First-principles data

compound, case, method, remark, adsorption energy (negative if bound) [eV]
"GaMe3 adsorbed on fluorinated MgO(111), with 13.1 bridging F per nm²", "intact molecule, surface coverage 1.09 nm^-2", RPBE-D3//r2SCAN+rVV10, not checked against measurements, -0.50
"ZnEt2 adsorbed on Ge(100)-(2×1), with one SH and one H on each dimer, and every SH on the same side of the row", "coverage 0.78 per nm², intact", rev-vdW-DF2//r2SCAN+rVV10, "not checked against measurements; at best metastable, as a reacted form is lower in r2SCAN+rVV10", -0.55